{"compound": "3C-SiC", "space_group": "F-43m", "system": "Pt on C's site, charge +1, 1 unpaired electron", "method": "PBEsol (partly with r2SCAN force constants) + T-matrix", "remark": "not checked against measurements; the defect's scattering is probably a little low; a weak resonance can come from the cell's size; leaves out scattering by the defect's spin or reorientation; from a small supercell, whose images affect the defect strongly; rough, as it relaxed to another structure than r2SCAN's; that move may be an artifact of one k-point; rough, as its distortion may be an artifact of one k-point", "resonant phonon-scattering frequency [THz]": 2.1}